- reaction MoCp(CO)2(NO)* + O* → Mo(CO)2(NO)* + cyclo[CH(O)CHCHCHCH]* on Mo(110) precovered with 11.4 O per nm², 1.75 nm² of surface per periodic cell: RPBE//rev-vdW-DF2 (remark: the layer rearranges into a higher form than its reference, and a lower one may exist; the layer rearranges into a lower form than its reference; the layer has a lower arrangement that the search missed; the path's real top is probably higher; only an estimate, as no saddle converged) activation barrier from the separately adsorbed reactants 3.83 eV
- fluorine-assisted abstraction NH3* + F* → NH2* + HF* on Ir(211) precovered with 12.8 F per nm², 1.09 nm² of surface per periodic cell: RPBE//rev-vdW-DF2 (remark: the layer rearranges into a higher form than its reference, and a lower one may exist) activation barrier from the separately adsorbed reactants 1.68 eV
- RhCl(PF3)2* + Al(CH3)2* → Al(CH3)2Cl* + Rh(PF3)2* on Rh(100): RPBE//rev-vdW-DF2 (remark: a bond is so stretched that an adsorbate may be little more than its pieces) activation barrier from the separately adsorbed reactants 0.17 eV
- elementary step Al(CH3)2(ads) + ZrBr4(ads) → Al(CH3)2Br(ads) + ZrBr3(ads) on Al-terminated D0_23 ZrAl3(110): optB88-vdW//rev-vdW-DF2 (remark: the same calculation in rev-vdW-DF2 missed its lab check) activation barrier from the separately adsorbed reactants 0.60 eV
- reaction Ti(N(CH3)2)3(Cp)* + H* → Ti(N(CH3)2)2(Cp)* + HN(CH3)2* on Si/Ti-terminated C54-TiSi2(131) (axes a < b < c): rev-vdW-DF2 (remark: this method missed its lab check; an adsorbate's ring lies on the surface, and has nearly left its metal; only an estimate, as no saddle converged) activation barrier from the separately adsorbed reactants 1.01 eV